pair of neutral Te and Ta atoms in vacuum, lowest electronic state found, relative to the separated-atom limit; scalar-relativistic r2SCAN (remark: not checked against measurements; lacks spin-orbit coupling, which matters here); interatomic potential energy U(r) at r = 1.1 Å: 191.6 eV; interatomic potential energy U(r) at r = 1.2 Å: 126.5 eV; interatomic potential energy U(r) at r = 1.3 Å: 83.74 eV; interatomic potential energy U(r) at r = 1.4 Å: 55.94 eV; interatomic potential energy U(r) at r = 1.5 Å: 36.38 eV; interatomic potential energy U(r) at r = 1.6 Å: 23.01 eV
thermal ALD of rhodium films on the (111) surface of rhodium from successive pulses of (η5-C5H5)Rh(CO)2, O2 and CH3OH, doses: 10 Pa for 2 s then 100 Pa for 10 s then 100 Pa for 10 s, with 5 s purges; a mean-field microkinetic model on optB88-vdW//rev-vdW-DF2 (worse than guessing on published processes) (remark: this model missed its lab check; depends on steps whose barriers are unknown; the model has no sink for the precursor's carbon, so any that stays limits growth; self-limited growth); net Rh atom uptake per ALD cycle at 200 °C: 11 atoms/nm²; net Rh atom uptake per ALD cycle at 300 °C: 6.7 atoms/nm²; net Rh atom uptake per ALD cycle at 400 °C: 4.2 atoms/nm²
the gas-phase dissociation YBr2 → YBr + Br; PBE0-D3(BJ)//ωB97X-D3(BJ) (remark: not checked against measurements); dissociation energy at 0 K: 4.50 eV
gaseous Ti(OEt)2, name: diethoxotitanium; ωB97X-D3(BJ); q_Hirshfeld(Ti): 0.46 e; Hirshfeld charge on each ethoxo ligand: -0.23 e; net Hirshfeld spin population at the Ti site: 1.96; Hirshfeld spin population on each ethoxo ligand: 0.02
monoclinic Ga2O3, F_O, threefold-coordinated O site with two octahedral Ga neighbors, +1 charge state; DFT (PBEsol); F self-force constant along the softest principal axis: 3.5 eV/Å²; on-site force constant of F along the intermediate principal axis: 4.2 eV/Å²; on-site spring constant k_max of fluorine in the direction of greatest stiffness: 10.8 eV/Å²
the reaction cyclo[CCHCHCHCHCH]* → cyclo[CCCHCHCHCH]* + H* on Si-terminated C54-TiSi2(111); optB88-vdW//rev-vdW-DF2 (remark: not checked against measurements); energy change of the surface reaction, each species adsorbed on its own: -0.10 eV
rutile TiO2 with 1 Ge for Ti in 8 formula units, (110) film clamped to the lattice of IrO2, space group Cm, the ideal rutile cell's axes a ≤ b; DFT (PBEsol) (remark: the same calculation in PBEsol on the r2SCAN+rVV10 structure missed its lab check; for one orientation of the dopants); electronic contribution to the permittivity along a: 7.05; clamped-ion permittivity along the b axis: 7.05; high-frequency dielectric constant along c: 7.43
InGaZnO4 (P2/m, No. 10), Si_Ga-V_Zn complex, Ga and Zn ordered in rows, charge -1, C1 symmetry, local vibrational mode: the 3rd highest of 4, mainly a stretch of O-Si; r2SCAN meta-GGA (remark: its lab check passed, but had no case like this); mode frequency (harmonic): 814 cm⁻¹; harmonic frequency with the defect's ²⁸Si replaced by ³⁰Si: 810 cm⁻¹; harmonic wavenumber after ¹⁶O → ¹⁸O isotopic substitution of one oxygen atom 1.68 Å from the defect's silicon: 799 cm⁻¹
quartz (SiO2) (P3_221, No. 154), O_i-O_i complex, defect charge of -2; r2SCAN meta-GGA; atoms-in-molecules (AIM) charge of one oxygen atom 2.6 Å from the defect's center: -1.62 e; atoms-in-molecules (AIM) charge of one oxygen atom 2.7 Å from the defect's center: -1.60 e; atoms-in-molecules (AIM) charge of one oxygen atom 2.9 Å from the defect's center: -1.62 e; atoms-in-molecules (AIM) charge of one silicon atom 3.0 Å from the defect's center: 3.24 e; atoms-in-molecules (AIM) charge of one oxygen atom 3.1 Å from the defect's center: -1.59 e; atoms-in-molecules (AIM) charge of one oxygen atom 3.3 Å from the defect's center: -1.60 e
hydroxylated monoclinic HfO2(-111), with 2.3 terminal OH and 2.3 bridging OH per nm², C atom (bonded to H, N and C) of intact adsorbed pyrrole, coverage 0.76 per nm²; HSE06 ΔSCF on r2SCAN+rVV10 geometries (remark: not checked against measurements); core-level C 1s binding-energy shift (relative to C bonded to H, N and C in gaseous pyrrole): -0.42 eV
amorphous Ga-Zn oxide (Ga:Zn = 1:2), O atom (bonded to 2 Ga and 1 Zn; 3.53 Å from the defect) at interstitial H (charge +1; as a hydroxyl; nearest metals Ga at 2.4 Å, Zn at 2.5 Å, Zn at 2.6 Å, Ga at 2.8 Å and Zn at 3.1 Å); LAK on r2SCAN geometries (remark: such values missed their lab check; a learned potential made the glass); nuclear quadrupole coupling constant C_Q of ¹⁷O: 5.40 MHz
the reaction MoOF4* + H* → MoOF3* + HF* on Mo(110); harmonic transition-state theory on optB88-vdW//rev-vdW-DF2 (remark: the same calculation in rev-vdW-DF2 missed its lab check on barriers; the saddle is only one stage's, and another may be higher; DFT didn't follow the whole path); log10 of the forward rate constant in s⁻¹ at 200 °C, per site at unit coverages: -2.8; log10 of the forward rate constant in s⁻¹ at 300 °C, per site at unit coverages: -0.1; log10 of the forward rate constant in s⁻¹ at 400 °C, per site at unit coverages: 1.9; log₁₀(k_−1/s⁻¹), reverse step, per site with θ = 1 for each reacting adsorbate, T = 300 °C: 8.3